Calculated properties

[r2SCAN] TiPdNiGa in F-43m, lattice fixed to that of TiPdNiAl: density of states within about 0.2 eV of the Fermi energy = 0.787 states/eV per atom, mean Fermi velocity ⟨v_F⟩ = 3.177 10⁵ m/s, maximum spin magnetic moment on a single atom = 0.000 μ_B
[r2SCAN] Be in P6₃/mmc, [0001]–[11-20] shear strain: +3.6%: density of states within about 0.2 eV of the Fermi energy = 0.066 states/eV per atom, ħω_p (directional average) = 6.005 eV, directionally averaged resistivity–mean free path product = 18.49 10⁻¹⁶ Ω m², total energy per atom referenced to zero strain = 5.784 meV per atom, shear component of the stress tensor = 6.491 GPa
[BEEF-vdW] BaSrMgIn in F-43m: density of states within about 0.2 eV of the Fermi energy = 0.888 states/eV per atom, mean Fermi velocity ⟨v_F⟩ = 3.731 10⁵ m/s
[PBEsol] HfZrNi₄B₄ in Cmmm, [001]–[010] shear strain: +1.2%: density of states within about 0.2 eV of the Fermi energy = 0.538 states/eV per atom, total energy per atom referenced to zero strain = 0.782 meV per atom, shear component of the stress tensor = 2.105 GPa